Calculated properties

OH-terminated amorphous SiO2 (4.1 OH nm⁻²), (cyclopentadienyl)tris(dimethylamido)hafnium adsorbed on a full inhibitor layer of benzotriazole (bound by benzotriazole + OH* → C6H4N3* + H2O; 2.1 per nm²), surface cell area 1.45 nm² | transition-state theory on optB88-vdW//r2SCAN+rVV10 (remark: not checked against measurements; one patch of a glass that a learned potential made; the slab has a lower form; with estimated vibrations) | Arrhenius activation energy of molecular desorption at 250 °C: 1.24 eV | decadic logarithm of the molecular desorption rate constant in s⁻¹ at 150 °C: 4.3 | decadic logarithm of the molecular desorption rate constant in s⁻¹ at 250 °C: 7.1 | decadic logarithm of the molecular desorption rate constant in s⁻¹ at 350 °C: 9.0